According to r2SCAN meta-GGA, an In atom (bonded to 5 O; 3.57 Å from the defect) at an O vacancy (charge +2; the missing O was bonded to 1 In and 3 Zn; nearest metals Zn at 2.3 Å, In at 2.4 Å, Zn at 2.8 Å, Zn at 2.9 Å and Zn at 3.0 Å) in amorphous In-Zn mixed oxide with a molar In-to-Zn ratio of 1:2 (remark: such values missed their lab check, which had only other elements; a learned potential made the glass) has a ¹¹⁵In NQCC (C_Q) of 242 MHz and a quadrupolar asymmetry of 0.56.
According to PBEsol ΔSCF on r2SCAN geometries, a calcium–sulfur defect pair (CaHf–SO) in monoclinic HfO2 (charge +2, on the O site with 3 Hf at 2.04 to 2.14 Å, atom: Ca with 6 O at 2.13 to 2.34 Å and 1 S at 2.82 Å, part of the defect) (remark: such values missed their lab check, which had only other elements) has a Ca 2p XPS chemical shift vs. Ca on the Hf site (q = -2) of 1.70 eV.
At the r2SCAN meta-GGA level, an O atom (bonded to 1 In and 2 Ga; 3.58 Å from the defect) at an O vacancy with one H 2.1 Å away (charge -1; as H on metal; the missing O was bonded to 2 In and 1 Ga; the metals nearest to the vacant site are Ga at 1.6 Å, In at 2.0 Å, In at 2.2 Å, In at 3.7 Å and Ga at 3.7 Å) in amorphous In-Ga oxide (In:Ga = 1:1) (remark: such values missed their lab check; a learned potential made the glass; it may ionize in a larger cell; metals trap two of the electrons, and in HSE06 such forms are almost never as stable as charge +1) shows a ¹⁷O quadrupole coupling constant (C_Q) of 5.18 MHz and a quadrupolar asymmetry of 0.31.
At the r2SCAN meta-GGA level, Y at the coincidence interface of Cu(111) with O-terminated α-quartz SiO2(0001) (one solute atom per 0.66 nm², matched at 4:1 surface cells, rotated by 0°, SiO2 strained by 2.8% and 2.8%) (remark: this method missed its lab check; an idealized interface, with no sites tried inside the SiO2; may depend strongly on the coverage; the conductor would break within itself first; the bare oxygen-rich face may have a lower form) shows a ΔW_sep per solute atom (Rice-Wang), solute on the Cu fracture surface, negative for embrittlement of 3.26 eV and a segregation-induced change in ideal work of fracture per unit area, solute ending up on the Cu fracture surface of 0.79 J/m2.
According to r2SCAN + Landauer transport, Ti substituted on the Al site at the Al3Sc (L1₂) Σ3 (112)[1-10] symmetric tilt boundary (solute coverage 1.22 atoms/nm²) (remark: this method missed its lab check on pure metals' clean boundaries; may not be converged) has an impurity-induced excess boundary resistance (resistance × area) of -0.030 fΩ m², an area-specific resistance of 1.74 fΩ m², a mean electron reflectance of 49.5 % and a Landauer–Büttiker conductance per unit area of 0.2838 ×10¹⁵ S/m².
At the r2SCAN+rVV10 level, a single Co adatom at a close-packed step of Au(100) (remark: this method missed its lab check on barriers) shows a terrace hopping barrier, upper terrace of 0.914 eV, an Ea for hopping along the step foot of 0.579 eV, an Ea for step descent by hopping (initial state at the upper step edge) of 1.122 eV, an additional step-edge barrier for hopping down, taken as descent saddle energy minus terrace saddle energy of 0.207 eV, a push-out barrier for step descent, from the upper edge of 0.332 eV and a step-edge (Ehrlich–Schwoebel) barrier for interlayer exchange, descent saddle minus terrace saddle of -0.583 eV.
At the rev-vdW-DF2 level, the reaction Ir(hfac)(CO)2* → Ir(CO)2* + hfac* on Ir(111) precovered with 5.0 O per nm² (1.61 nm² cell, hfac: hexafluoroacetylacetonate) (remark: the barrier may be far too high, as the path may not begin at the reactant's lowest pose; DFT didn't follow the whole path) shows a TS Ir···O distance (bond cleavage) of 2.71 angstrom, an absolute value of the transition-state imaginary frequency, frozen slab of 68 cm⁻¹, a net Bader charge of the adsorbate at the transition state of -0.60 e and a change in forward activation energy on including zero-point energy of -0.06 eV.
According to DD-PBE0 on HSE06 geometries, a carbon–silicon defect pair (CAl–SiAl) in sapphire (Al2O3) (charge -1, spin 1/2, about C1 symmetry, nucleus: O with 3 Al at 1.76 to 1.84 Å, 2.29 Å from the atom with the most spin) has a ¹⁷O A_iso of -74.8 MHz, a uniaxial hyperfine constant b of the oxygen-17 nucleus (A∥ = a + 2b) of -15.7 MHz, a ¹⁷O quadrupole coupling constant of 3.15 MHz and an atomic spin population (Voronoi partitioning) of 0.090 electrons.
At the DD-r2SCAN level, N on O's site next to N on O's site in HfZrO4 (Pc) (an ordered alloy, in its lowest form at each charge) (remark: the spin is unsure; a doubtful electronic state; its two charges lie on unlike sites or axes; not checked against measurements) shows a double donor level (+/2+) above Ev of 2.62 eV, a pressure coefficient of the energy separation from the VBM up to the (+2/+1) level of -11 meV/GPa and a pressure coefficient of EC − ε(+2/+1) of 24 meV/GPa.
At the r2SCAN+rVV10 level, polar o-ZrO2 with 12.5% of the cations replaced by Al and 3.12% of the O sites left vacant as compensation (ε_biax = +2%, (001) film, one Zr28Al4O62 SQS, monodomain, axes: 1 long, 3 along P (P = 0 in fluorite)) (remark: not checked against measurements; the polar phase is strongly distorted; a more distorted form of the stress-free polar phase is lower) shows a piezoelectric strain coefficient d33,f of a clamped thin film, normal to the film plane of -9.65 pm/V.
At the r2SCAN meta-GGA level, an O atom (bonded to 1 In and 3 Zn; 3.17 Å from the defect) at an O vacancy holding one H (charge -1; as H on metal; the missing O was bonded to 2 In and 2 Zn; nearest metals Zn at 1.9 Å, In at 1.9 Å, Zn at 2.1 Å, In at 2.4 Å and Zn at 2.7 Å) in amorphous In-Zn mixed oxide with a molar In-to-Zn ratio of 1:3 (remark: such values missed their lab check; a learned potential made the glass; it may ionize in a larger cell; metals trap two of the electrons, and in HSE06 such forms are almost never as stable as charge +1) shows a ¹⁷O quadrupole coupling constant (C_Q) of 1.29 MHz and a quadrupolar asymmetry of 0.65.
According to rev-vdW-DF2, solid Hf(C15H39N4Si3)(NHtBu) (C15H39N4Si3 has SMILES C[Si](C)(C)[N-]CCN(CC[N-][Si](C)(C)C)CC[N-][Si](C)(C)C) (molecular crystal, space group Cc, 2 formula units per primitive cell, hypothetical packing copied from the Zr analogue, an ordered model of a disordered crystal) (remark: this method missed its lab check on differences between like compounds; probably too high, as the crystal has no thermal expansion or disorder) has an entropy of sublimation at 298 K and 1 bar of 240 J/(mol K).
According to harmonic transition-state theory on RPBE//rev-vdW-DF2, the reaction Ni(CH2CHCH2)(Cp)* → Ni(Cp)* + CH2CHCH2* on Ni/Si-terminated NiSi(111) precovered with 4.3 I per nm² (surface cell area 1.16 nm²) (remark: the layer rearranges into a higher form than its reference, and a lower one may exist; may be too fast, as any rise to the separated fragments isn't counted; the reactant is unbound in this method, so this means little) has a decadic logarithm of the forward rate coefficient in s⁻¹ at 200 °C of -1.6, a decadic logarithm of the forward rate coefficient in s⁻¹ at 300 °C of 1.0 and a decadic logarithm of the forward rate coefficient in s⁻¹ at 400 °C of 2.8.
At the RPBE level, a single Pt atom adsorbed on the Rh(111) surface at a biaxial tensile strain of 1.5% (remark: not checked against measurements) shows a minimum activation energy for surface diffusion by hopping of 0.165 eV.
According to r2SCAN+rVV10, Zr(NMe2)4 adsorbed on hydroxylated bixbyite In2O3(111), with 3.4 bridging OH per nm² (molecular adsorbate, areal density 0.56 nm⁻²) (remark: at best metastable, as a reacted form is lower in r2SCAN+rVV10; a bond of the surface opens) has an adsorption-induced deformation energy of the surface of 1.78 eV, an adsorbate distortion energy of 1.93 eV, an interaction energy of the strained adsorbate and surface in the distortion/interaction analysis of -6.01 eV and a ΔEc,nl on adsorption (nonlocal dispersion term) of -1.02 eV.
At the r2SCAN meta-GGA level, V_N + H near the Al2SiO5/GaN(0001) interface (0.8 Å from the Al2SiO5/N-face GaN(000-1) interface (interface 2), on the GaN side) (remark: one site in one model; includes a wider rearrangement of the stack; its depth differs with its charge; not checked against measurements) shows a ΔEb (positive if bound) with respect to H_i 5.1 Å deep in the GaN, EF = E_CBM(GaN) of 2.36 eV.
According to r2SCAN+rVV10, t-phase HfO2 (space group P42/nmc) with 6.25 cation% Mg and 6.25 cation% Mo (relaxed lattice parameters and positions (zero stress), one Hf28Mg2Mo2O64 SQS, no configurational averaging) (remark: this method missed its lab check; the tetragonal cell is distorted, and is tetragonal only on average) has an energy referenced to the polar Pca21 structure of 27.7 meV per formula unit.
At the r2SCAN meta-GGA level, a Zn atom (bonded to 4 O; 3.08 Å from the defect) at interstitial H (charge -1; as H on metal; nearest metals In at 1.8 Å, In at 2.0 Å, Zn at 2.9 Å, Zn at 3.1 Å and In at 3.4 Å) in amorphous In-Zn oxide (In:Zn = 2:1) (remark: such values missed their lab check; a learned potential made the glass; usually not the lowest form at this charge) shows a ⁶⁷Zn C_Q of 17.9 MHz and a quadrupolar asymmetry of 0.72.
According to HSE06 hybrid DFT, a lithium–beryllium defect pair (Li_Ga–Be_i) in wurtzite GaN (charge +1, spin 1/2, about Cs symmetry, nucleus: Li with 4 N at 1.91 to 1.98 Å, 1 Be at 1.93 Å and 3 Ga at 2.28 to 2.40 Å, part of the defect, 1.93 Å from the atom with the most spin) has a smallest-magnitude principal value of the ⁷Li hyperfine tensor of 13.5 MHz, an A(⁷Li) principal value (middle in magnitude) of 13.5 MHz and a ⁷Li A-tensor eigenvalue with the largest absolute value of 27.2 MHz.
According to r2SCAN+rVV10, the etch step (*O)2Si(OH)2 + H2O(g) → (*O)Si(OH)3 + *OH (H2O breaking the Si-O back bond; once the site has reacted with 1 H2O) on amorphous Si2N2O with 1.7 NH2, 3.4 OH and 3.4 NH per nm² (at the Si that starts bonded to O at 1.60, O at 1.63, O at 1.63 and O at 1.63 Å, whose 1.60 Å bond breaks, 1.18 nm² cell) (remark: its edge-sharing tetrahedra may be unusually reactive; one patch of a glass that a learned potential made; one site of one small amorphous model; the surface is metastable, as it has a lower form) has a zero-point term in the energy of reaction, referenced to the separated reactants of 0.07 eV.
At the LDA on r2SCAN+rVV10 geometries level, a free-standing (101) film of 8 cation layers cut from polar orthorhombic (Pca21) ZrO2 (polar axis c, with 3 NH3 taken up on each face per 37 Å² cell) (remark: not checked against measurements; it may have no barrier to the lower form; sensitive to the arrangement of H; only metastable) shows a vacuum level on the side the polarization points toward minus that on the opposite side of -1.05 eV.
According to HSE06-D3//r2SCAN+rVV10, iPrOH adsorbed on bare hexagonal La2O3(0001) (molecular adsorbate, areal density 0.83 nm⁻²) has an adsorption energy E_ads (negative = exothermic) of -0.99 eV.
At the optB88-vdW on rev-vdW-DF2 geometries level, an ordered monolayer of the carboxylic acid C7H5F9O2 (R-COOH → RCOO* + H*, R = 1H,1H,2H,2H-perfluorohexyl, H* on a surface anion) on (001) face of bare monoclinic WO3 (3.69 molecules/nm², 2 per cell) (remark: this kind of calculation missed its lab check; such changes were mostly too negative; protons moved, so the layer isn't quite the equation's product) shows a WF shift vs. uncoated substrate (flat-band vacuum-level step) of -0.65 eV.
At the r2SCAN-D4//ωB97X-D3(BJ) level, the gas-phase abstraction Ir(cod)Cp + CH3 → Ir(cyclo[CH2CH2CHCHCH2CHCHCH])Cp + CH4 (cod: 1,5-cyclooctadiene) (remark: the same calculation in ωB97M-V missed its lab check on transition metals' reaction enthalpies) shows an enthalpy change from reactants to products at 298 K of -59.5 kJ mol⁻¹.